Calculated properties

[r²SCAN+rVV10] free-standing Hf₀.₅Zr₀.₅O₂ slab (parent phase: monoclinic P21/c, orientation: (001), cation layers: 6), Hf and Zr in alternate planes, 2×1 cell, bare, doped with 1 Ba for Hf and 1 O vacancy per 53 Å² cell, dopants in the second cation layer at the face with the lower vacuum level before doping (remark: this method missed its lab check): Ba segregation energy relative to the film center, negative if favourable = -0.941 eV per Ba
[harmonic transition-state theory on RPBE//rev-vdW-DF2] bond-breaking step that turns adsorbed CHC into adsorbed C2 plus hydrogen adatom on Si/Ti-terminated Ti₅Si₃(0001) (remark: the program warned about an electronic state): log10 of the rate constant of the forward reaction in s⁻¹ at 200 °C = -0.5, log10 of the rate constant of the forward reaction in s⁻¹ at 300 °C = 1.9, log10 of the rate constant of the forward reaction in s⁻¹ at 400 °C = 3.6
[HSE06 on r²SCAN+rVV10 geometries] monoclinic (P21/c) HfO2 with Sc on 9.38% of the cation sites and P on 9.38% of the cation sites, stress-free, one quasi-random Hf26Sc3P3O64 cell (remark: not checked against measurements): energy relative to the polar o-phase (Pca2_1) = -51.3 meV per formula unit
[r²SCAN on r²SCAN+rVV10 geometries] Pt(111) (clean surface), surface Pt atom (bonded to 9 Pt, and to Si of the adsorbate; 0.1 Å above the adsorbate-free surface's top heavy atom) beside reacted SiH4 (split into SiH (on Pt) and 3 × H (on Pt)), coverage 0.94 per nm² (remark: other products may be lower): net Bader charge of the platinum atom in the ground state = -0.49 e, Bader charge of Pt with the core hole (hole charge included) = -0.35 e
[LAK with a full core hole on r²SCAN geometries] amorphous In-Ga oxide (In:Ga = 3:1), O atom (neighbours Ga at 1.86 Å (which has 4 O), In at 2.05 Å (4 O), In at 2.37 Å (6 O); 2.42 Å from the defect) at an O vacancy (charge 0; the missing O was bonded to 2 In and 1 Ga; nearest metals In at 1.6 Å, Ga at 1.6 Å, In at 2.3 Å, In at 3.2 Å and Ga at 3.5 Å) (remark: such values missed their lab check; a learned potential made the glass): ΔE_onset (O K-edge XAS, relative to the same atom without the defect) = -0.64 eV, O K-edge absorption centroid shift relative to the same atom without the defect = -0.05 eV
[RPBE//rev-vdW-DF2] an adlayer of atomic Ni on Ni/Si-terminated NiSi(010) (axes b < a < c), 1.16 nm² cell (remark: not checked against measurements; the surface itself rearranges; at best metastable in rev-vdW-DF2; lies above a mixture of thinner and denser layers in rev-vdW-DF2; may be far too high, as forms that rebuild the surface were set aside): adsorbate formation energy averaged over the layer, 20.8 nm⁻², taking Ni(s) as the zero of energy for Ni = -0.02 eV
[binary-encounter-Bethe (BEB) theory on G0W0 levels//ωB97X-D3(BJ)] gaseous 1,4-C6H4F2, name: 1,4-difluorobenzene (remark: this method missed its lab check): maximum total ionisation cross section by electron impact = 14.5 Å²
[harmonic transition-state theory on RPBE//rev-vdW-DF2] reaction SiHCl₃* → SiHCl₂* + Cl* on Ni-terminated δ-Ni₂Si(100) (axes b < a < c) precovered with 13.4 Si per nm², 1.05 nm² cell: log10 γ at 300 °C, γ = reaction probability per gas-surface collision = -12.3